According to r2SCAN ΔSCF on HSE06 geometries, a Si atom (bonded to 3 Si at 2.36 to 2.38 Å; 0.0 Å from the defect's centre; 0.5 Å into the Si from the interface) at a Si dangling bond (backed by three Si) (charge -1; 0.5 Å into the Si from the interface) in a stack of Si(001)–SiO2 interface subjected to a biaxial compression of 1.5% (remark: atoms' shifts narrowly missed their lab check; one small model of the interface; the frozen core made Si's shifts 12% too large in test molecules) has a Si 2p BE shift vs. the same atom without the defect of -1.54 eV.